Calculated properties

When ZrTaAu8 (Cmmm) is calculated with r2SCAN (remark: doubtful: the cell and its end members may not have kept one structure), the energy of mixing from TaAu4 and ZrAu4 in the I4/mmm structure is 63.11 meV/atom.